Calculated properties

Formula & Space group & System & Method & Result \\
\hline
tetragonal NbSF$_{2}$ & P4/mmm, #123 & -1.5% biaxial strain in the (001) plane & DFT (PBEsol) & unit-cell parameter a 3.991 Å; c 4.686 Å; mass density 3.626 g/cc; ⟨d$_{NN}$⟩ 2.082 Å; minimum distance from Nb to its nearest neighbors 1.996 Å; d$_{max}$ from Nb to its first coordination shell 1.996 Å \\
InGaP2 & P3m1 & - & DFT (PBE) & unit-cell parameter a 4.041 Å; c 6.674 Å; mass density 4.338 g/cc; ⟨d$_{NN}$⟩ 2.437 Å \\
Sn7Si & P3m1 & +1.5% biaxial strain in the (0001) plane & DFT (r2SCAN) & unit-cell parameter a 4.609 Å; c 14.81 Å; mass density 5.236 g/cc; ⟨d$_{NN}$⟩ 2.774 Å; minimum distance from Si to its nearest neighbors 2.639 Å; d$_{max}$ from Si to its first coordination shell 2.760 Å \\
Fe5Co4Ni & R-3m & +0.75% biaxial strain in the (0001) plane & DFT (PBEsol) & unit-cell parameter a 3.988 Å; c 24.11 Å; mass density 8.605 g/cc; ⟨d$_{NN}$⟩ 2.403 Å; minimum distance from Ni to its nearest neighbors 2.426 Å; d$_{max}$ from Ni to its first coordination shell 2.445 Å \\